## NbW4VC6 [P-6m2]
r2SCAN results
phonon-limited basal-plane resistivity at room temperature: 28.34 μΩ-cm
electronic MFP λe (T = 300 K): 4.672 nm